DFT results

ZrTa3AlC5 (R3m), -1.5% uniaxial strain along [0001]
functional: LDA
mean transverse strain ε_trans: 0.340 %

TiAl (titanium aluminide) (P4/nmm, tetragonal), +3% uniaxial strain parallel to [110]
functional: PBEsol
mean transverse strain ε_trans: -1.156 %

Hf2CoNiSi2 (R3m), +0.5% uniaxial strain along [0001]
functional: PBEsol
mean transverse strain ε_trans: -0.202 %

Bi₇Sb (R3m, rhombohedral), +1% uniaxial strain parallel to [0001]
functional: PBE
mean transverse strain ε_trans: -0.218 %

GeSSe (P3m1), +1% uniaxial strain along [1-100]
functional: PBE+D3(BJ)
mean transverse strain ε_trans: -0.289 %

h-boron nitride, -1.5% uniaxial strain parallel to [0001]
functional: rev-vdW-DF2
mean transverse strain ε_trans: -0.004 %

ordered WS₁.₅Se₀.₅ (P3m1, trigonal), +3% uniaxial strain parallel to [112̄0]
functional: PBE+D3(BJ)
mean transverse strain ε_trans: -0.520 %

Cr2O3 (R-3c), +2.25% uniaxial strain along [11-20]
functional: PBEsol
mean transverse strain ε_trans: -0.727 %